DFT results

## rhombohedral BaRa2Ga3Si3H3 (space group #146)
rMS-RPBEl results
enthalpy of formation: -0.3 eV/atom

## YCoGe (space group P63/mmc)
DFT-HSE06 results
remark: doubtful: it includes the strain energy of another functional's geometry
enthalpy of formation: -0.4 eV/atom

## FePd5Sb (space group P4/mmm)
DFT-r2SCAN results
remark: doubtful: it includes the strain energy of another functional's geometry
enthalpy of formation: -0.3 eV/atom

## monoclinic HfZrSnS3Se3 (space group #8)
DFT (LDA) results
remark: doubtful: it includes the strain energy of another functional's geometry
enthalpy of formation: -1.1 eV/atom

## ZnIn2Se4 (space group R3m)
vdW-DF3-opt2 results
remark: doubtful: it includes the strain energy of another functional's geometry
enthalpy of formation: -0.5 eV/atom

## monoclinic TlCuO (space group #11)
DFT-PBEsol results
enthalpy of formation: -0.4 eV/atom

## InAl2N2P (space group P3m1)
RPA@r²SCAN results
enthalpy of formation: -0.6 eV/atom

## tetragonal Au3GaTe4 (space group #121)
WC results
remark: doubtful: it includes the strain energy of another functional's geometry
enthalpy of formation: -0.1 eV/atom

## monoclinic Rh6NiCu (space group #12)
r²SCAN+rVV10 results
remark: doubtful: it includes the strain energy of another functional's geometry
enthalpy of formation: 0.0 eV/atom

## orthorhombic BaAg2ZnSb (space group #44)
rev-vdW-DF2 results
remark: doubtful: it includes the strain energy of another functional's geometry
enthalpy of formation: -0.3 eV/atom

## orthorhombic Fe4Co3Pt2 (space group #44)
PET-OMat-S (machine-learned potential) results
enthalpy of formation: -0.1 eV/atom

## Mg2ZnCdO4 (space group C2/m)
MS2 results
remark: doubtful: it includes the strain energy of another functional's geometry
enthalpy of formation: -1.9 eV/atom

## Na5LiSbAs (space group R3m)
PET-OMat-S (machine-learned potential) results
enthalpy of formation: -0.4 eV/atom

## hexagonal CoPdS2 (space group #187)
r²SCAN+rVV10 results
enthalpy of formation: -0.3 eV/atom

## monoclinic K2Ag2CuPdS4 (space group #8)
BEEF-vdW results
remark: doubtful: it includes the strain energy of another functional's geometry
enthalpy of formation: -0.5 eV/atom

## tetragonal In2TiFCl4 (space group #123)
DFT-PBEsol results
enthalpy of formation: -1.5 eV/atom

## orthorhombic AuZn3 (space group #25)
PET-OMAD-S (machine-learned potential) results
enthalpy of formation: -0.2 eV/atom
experiment: AuZn3 (Pm-3n): formation enthalpy -93.8 kJ/mol (298 K)

## cubic Co8Mn3FeGa4 (space group #221)
SevenNet-0 (machine-learned potential) results
enthalpy of formation: -0.3 eV/atom

## orthorhombic CoCu3 (space group #59)
SevenNet-l3i5 (machine-learned potential) results
remark: not the ground state
enthalpy of formation: 0.1 eV/atom

## monoclinic La2AgP2O (space group #12)
DFT-PBEsol results
enthalpy of formation: -1.7 eV/atom

## C5H8BrIN2OS (space group P-1)
r²SCAN+D3(BJ) results
enthalpy of formation: -0.3 eV/atom

## cubic Ti6Tl2O (space group #225)
vdW-DF-cx results
remark: doubtful: it includes the strain energy of another functional's geometry
enthalpy of formation: -0.7 eV/atom

## Mg2Zn4SeTe5 (space group P3m1)
DFT-HSE06 results
enthalpy of formation: -0.8 eV/atom

## cubic CaLaGa4 (space group #216)
r²SCAN+SOC results
enthalpy of formation: -0.5 eV/atom

## rhombohedral NiMoF6 (space group #148)
DFT-PBEsol results
enthalpy of formation: -2.1 eV/atom

## tetragonal Ga4SnSb2Se (space group #121)
DFT-PBEsol results
enthalpy of formation: -0.2 eV/atom

## tetragonal ScPdAs2 (space group #129)
PET-OMat-S (machine-learned potential) results
enthalpy of formation: -0.8 eV/atom

## rhombohedral CoCu6 (space group #148)
PET-OMat-S (machine-learned potential) results
enthalpy of formation: 0.1 eV/atom

## BaMg6Ag4 (space group P-6m2)
MACE-MPA-0 (machine-learned potential) results
enthalpy of formation: -0.2 eV/atom

## orthorhombic SnGe2STe2 (space group #44)
BLYP results
remark: doubtful: it includes the strain energy of another functional's geometry
enthalpy of formation: -0.2 eV/atom

## Cu2ZnGeSe4 (space group Pmn21)
DFT-r2SCAN results
enthalpy of formation: -0.4 eV/atom

## hexagonal Fe6CGe2 (space group #189)
DFT-HSE06 results
remark: doubtful: the cell isn't fully relaxed
enthalpy of formation: 0.1 eV/atom